Simulation summary

Compound, Symmetry, Case, Theory, Result
BaMg₂Si₂O₇, C2/c, uniaxial strain ∥ [100]: +1%, r²SCAN, static εr 9.4
Fe₆PtPd, C2/m, C2/m-ordered, HSE06, net magnetic moment μ 2.40 μB/atom